Calculated properties

Calculations on a free-standing (011) slab of antipolar orthorhombic (Pbca) ZrO2 with 8 cation layers (indexed with a = 10.1 Å, b = 5.3 Å, c = 5.1 Å, coverage of 3 H2O per 74 Å² on each surface) with r2SCAN+rVV10 (remark: not checked against measurements; sensitive to the arrangement of H) yield an interplanar spacing of cation planes 1 and 2, indexed from the surface with the higher vacuum energy level of 1.754 Å, an interplanar spacing of cation planes 2 and 3, indexed from the surface with the higher vacuum energy level of 1.868 Å, an interplanar spacing of cation planes 3 and 4, indexed from the surface with the higher vacuum energy level of 1.814 Å, an interplanar spacing of cation planes 4 and 5, indexed from the surface with the higher vacuum energy level of 1.841 Å, an interplanar spacing of cation planes 5 and 6, indexed from the surface with the higher vacuum energy level of 1.815 Å and an interplanar spacing of cation planes 6 and 7, indexed from the surface with the higher vacuum energy level of 1.868 Å.
With r2SCAN+rVV10, we obtain for a free-standing (11-20) film of 10 cation layers cut from wurtzite (P63mc) ZnO (with 1 H2O taken up on each face per 29 Å² cell) (remark: not checked against measurements) a cation-plane spacing d(1–2), numbered from the outermost plane, mean of top and bottom of 1.455 Å, a cation-plane spacing d(2–3), numbered from the outermost plane, mean of top and bottom of 1.663 Å, a cation-plane spacing d(3–4), numbered from the outermost plane, mean of top and bottom of 1.592 Å, a cation-plane spacing d(4–5), numbered from the outermost plane, mean of top and bottom of 1.627 Å and a cation-plane spacing d(5–6), numbered from the outermost plane, mean of top and bottom of 1.605 Å.
Calculations on a free-standing (100) film of 6 cation layers cut from β (C2/m) Ga2O3 (indexed on a 12.2 × 3.0 × 5.8 Å cell, 2×1 cell, with 2 NH3 taken up on each face per 35 Å² cell) with r2SCAN+rVV10 (remark: not checked against measurements) yield a cation-plane spacing d(1–2), numbered from the outermost plane, mean of top and bottom of 2.973 Å, a cation-plane spacing d(2–3), numbered from the outermost plane, mean of top and bottom of 2.952 Å and a cation-plane spacing d(3–4), numbered from the outermost plane, mean of top and bottom of 2.969 Å.
Calculations on a free-standing (11-20) film of 6 cation layers cut from α (corundum, R-3c) Al2O3 (indexed on a 4.8 × 4.8 × 13.0 Å cell, with 5 H2O taken up on each face per 36 Å² cell) with r2SCAN+rVV10 (remark: not checked against measurements) yield a cation-plane spacing d(1–2), numbered from the outermost plane, mean of top and bottom of 2.385 Å, a cation-plane spacing d(2–3), numbered from the outermost plane, mean of top and bottom of 2.370 Å and a cation-plane spacing d(3–4), numbered from the outermost plane, mean of top and bottom of 2.372 Å.
With r2SCAN+rVV10, we obtain for a free-standing (100) slab of antipolar orthorhombic (Pbca) HfO2 with 6 cation layers (indexed with a = 10.0 Å, b = 5.2 Å, c = 5.0 Å, coverage of 2 HF per 26 Å² on each surface) (remark: not checked against measurements) a cation-plane spacing d(1–2), numbered from the outermost plane, mean of top and bottom of 2.299 Å, a cation-plane spacing d(2–3), numbered from the outermost plane, mean of top and bottom of 2.688 Å and a cation-plane spacing d(3–4), numbered from the outermost plane, mean of top and bottom of 2.302 Å.
With r2SCAN+rVV10, we obtain for a free-standing (010) film of 6 cation layers cut from polar orthorhombic (Pca21) Hf0.5Zr0.5O2 (polar axis c, Hf and Zr in alternate planes, at -1.5% biaxial strain, bare) (remark: not checked against measurements) a cation-plane spacing d(1–2), numbered from the outermost plane, mean of top and bottom of 2.309 Å, a cation-plane spacing d(2–3), numbered from the outermost plane, mean of top and bottom of 2.726 Å and a cation-plane spacing d(3–4), numbered from the outermost plane, mean of top and bottom of 2.361 Å.
With r2SCAN+rVV10, we obtain for a substrate-free ultrathin film of anatase-type TiO2 (parent space group I41/amd, (101) orientation, 4 cation layers) (without adsorbed species) (remark: not checked against measurements) a cation-plane spacing d(1–2), numbered from the outermost plane, mean of top and bottom of 3.511 Å and a cation-plane spacing d(2–3), numbered from the outermost plane, mean of top and bottom of 3.489 Å.
Calculations on a free-standing fluorite (Fm-3m) CeO2(110) slab with 8 cation layers (2 HF adsorbed on each surface per 42 Å² cell) with r2SCAN+rVV10 (remark: not checked against measurements; sensitive to the arrangement of H) yield an interplanar spacing of cation planes 1 and 2, indexed from the surface with the higher vacuum energy level of 1.903 Å, an interplanar spacing of cation planes 2 and 3, indexed from the surface with the higher vacuum energy level of 1.929 Å, an interplanar spacing of cation planes 3 and 4, indexed from the surface with the higher vacuum energy level of 1.916 Å, an interplanar spacing of cation planes 4 and 5, indexed from the surface with the higher vacuum energy level of 1.927 Å, an interplanar spacing of cation planes 5 and 6, indexed from the surface with the higher vacuum energy level of 1.901 Å and an interplanar spacing of cation planes 6 and 7, indexed from the surface with the higher vacuum energy level of 1.967 Å.
With r2SCAN+rVV10, we obtain for a (0001)-cut slab of B4 (wurtzite, P63mc) AlN with 6 cationic layers and vacuum on both sides ((2×2) surface cell, OH⁻ on the positive face and H⁺ on the negative face, 4 of each added per 33 Å²) (remark: not checked against measurements) a cation interlayer distance d_1,2, counted from the positive polar face of 2.910 Å, a cation interlayer distance d_2,3, counted from the positive polar face of 2.508 Å, a cation interlayer distance d_3,4, counted from the positive polar face of 2.519 Å, a cation interlayer distance d_4,5, counted from the positive polar face of 2.517 Å and a cation interlayer distance d_5,6, counted from the positive polar face of 2.525 Å.
Calculations on an unsupported 6-cation-layer slab model of the rutile (P42/mnm) SnO2 (101) surface (-2% equibiaxial strain, adsorbate-free) with r2SCAN+rVV10 (remark: not checked against measurements) yield a cation-plane spacing d(1–2), numbered from the outermost plane, mean of top and bottom of 2.653 Å, a cation-plane spacing d(2–3), numbered from the outermost plane, mean of top and bottom of 2.711 Å and a cation-plane spacing d(3–4), numbered from the outermost plane, mean of top and bottom of 2.691 Å.